First-principles data

At the r2SCAN+D3(BJ) level, AsNF2 in No. 36 shows a formation energy of -1.1 eV/atom.